DFT results

Pt2Cu2InAl [P-6m2] | LDA | total density of states (TDOS) at E_F 0.298 states/eV per atom
trigonal Ga2PSb [P3m1] | WC | total density of states (TDOS) at E_F 0.069 states/eV per atom
rhombohedral ZnSiPBi [R3m] | PBEsol+D3(BJ) | total density of states (TDOS) at E_F 0.659 states/eV per atom | Fermi velocity averaged over the Fermi surface 5.024 10⁵ m/s
hexagonal NbSTe [P-6m2] | r2SCAN+rVV10 | total density of states (TDOS) at E_F 1.216 states/eV per atom
tetragonal PtNi3Al4 [P4/mmm], (001) plane strained biaxially by +2.4% | PBE | total density of states (TDOS) at E_F 0.395 states/eV per atom | half-trace of the in-plane stress tensor (compression negative) 1.705 GPa
CoSi [Pnma] | r2SCAN | total density of states (TDOS) at E_F 0.547 states/eV per atom
tetragonal BaSrW2O6 [P4/mmm], in the unit cell of BaSrV2O6 | LDA | total density of states (TDOS) at E_F 0.272 states/eV per atom
cubic perovskite SrNbO3 [Pm-3m], (001) plane strained biaxially by -1.2% | PBEsol (remark: doubtful: the k-mesh, or the interpolation on it, may be too coarse) | total density of states (TDOS) at E_F 0.236 states/eV per atom
Fe4Ni [C2/m] | PBE | total density of states (TDOS) at E_F 0.849 states/eV per atom | spin polarization around the Fermi energy -24.50 % | maximum local spin moment 2.500 Bohr magnetons
InBi [Pmmn], -1% biaxial strain in the (001) plane | PBEsol | total density of states (TDOS) at E_F 0.440 states/eV per atom | E_strain 1.863 meV per atom | half-trace of the in-plane stress tensor (compression negative) -0.977 GPa
simple cubic elemental antimony, P = 0.5 GPa | PBE | total density of states (TDOS) at E_F 0.485 states/eV per atom | Fermi velocity averaged over the Fermi surface 15.99 10⁵ m/s | Voigt–Reuss–Hill shear modulus 22.97 GPa | E_Hill 60.96 GPa | elastic stiffness c11 145.3 GPa | elastic stiffness c12 15.48 GPa [expt.: Sb (R-3m) at ambient pressure: shear modulus = 20.6 GPa, Young's modulus = 77.9 GPa (as-cast)]
HfMoN2 [P-3m1] | PW91 | total density of states (TDOS) at E_F 0.243 states/eV per atom | Fermi velocity averaged over the Fermi surface 3.901 10⁵ m/s
PdPtGeSi [Pm], at 5 GPa | PBEsol | total density of states (TDOS) at E_F 0.249 states/eV per atom
PtNiGeSi [P21] | WC | total density of states (TDOS) at E_F 0.384 states/eV per atom
delta-TaN [Fm-3m] | WC | total density of states (TDOS) at E_F 0.429 states/eV per atom | Fermi velocity averaged over the Fermi surface 9.284 10⁵ m/s
trigonal TaMoS2Se2 [P3m1], P = 3 GPa | PBE+D3(BJ) | total density of states (TDOS) at E_F 0.509 states/eV per atom
CuTa2P3F3 [Cm] | PBE+D3(BJ) (remark: doubtful) | total density of states (TDOS) at E_F 0.341 states/eV per atom
rock-salt cadmium(II) telluride [Fm-3m] | PBEsol | total density of states (TDOS) at E_F 0.496 states/eV per atom | Fermi velocity averaged over the Fermi surface 5.605 10⁵ m/s
Ge3C [R3m] | GFN1-xTB (tight binding) | total density of states (TDOS) at E_F 0.112 states/eV per atom
orthorhombic HfMoN [Pmn21] | PBEsol | total density of states (TDOS) at E_F 0.531 states/eV per atom
hexagonal RhPb [P63/mmc], in the unit cell of RhSn | PBEsol+SOC | total density of states (TDOS) at E_F 0.334 states/eV per atom | Fermi velocity averaged over the Fermi surface 7.779 10⁵ m/s
NiAs-type PtSn [P63/mmc], -2% uniaxial strain along [11-20] | PBEsol | total density of states (TDOS) at E_F 0.372 states/eV per atom | Fermi velocity averaged over the Fermi surface 9.882 10⁵ m/s | E_strain 0.929 meV per atom | stress along the uniaxial loading direction (positive for tension) -0.740 GPa
hexagonal Ni6BSn2 [P-62m] | r2SCAN | total density of states (TDOS) at E_F 0.481 states/eV per atom
hexagonal Si2GeC [P63mc], (0001) plane strained biaxially by +4.5% | LDA | total density of states (TDOS) at E_F 0.167 states/eV per atom | E_strain 39.42 meV per atom | half-trace of the in-plane stress tensor (compression negative) 9.227 GPa
NiAg [R-3m], +3% biaxial strain in the (11-20) plane | PBEsol | total density of states (TDOS) at E_F 1.068 states/eV per atom | Fermi velocity averaged over the Fermi surface 3.233 10⁵ m/s
orthorhombic Rb2VPAs [Immm], P = 3 GPa | LDA | total density of states (TDOS) at E_F 0.401 states/eV per atom | spin polarization around the Fermi energy 32.05 % | maximum local spin moment 1.983 Bohr magnetons
rhombohedral Ag5As [R32] | AM05 | total density of states (TDOS) at E_F 0.262 states/eV per atom
orthorhombic Mo2Co3Ni3 [Pmmm], in the unit cell of Fe2Co3Ni3 | PW91 | total density of states (TDOS) at E_F 1.139 states/eV per atom
tetragonal Mn6AuGaC2 [P4/mmm], (100) plane strained biaxially by +1% | PW91 | total density of states (TDOS) at E_F 0.652 states/eV per atom | spin polarization around the Fermi energy -40.58 % | maximum local spin moment 3.136 Bohr magnetons
cubic Ti3Zn [Pm-3m] | revPBE | total density of states (TDOS) at E_F 1.102 states/eV per atom | Fermi velocity averaged over the Fermi surface 1.763 10⁵ m/s
tetragonal MoGeSi [I4mm] | LDA | total density of states (TDOS) at E_F 0.095 states/eV per atom
ZrMoSe4 [P-6m2], at 6 GPa | rev-vdW-DF2 | total density of states (TDOS) at E_F 0.284 states/eV per atom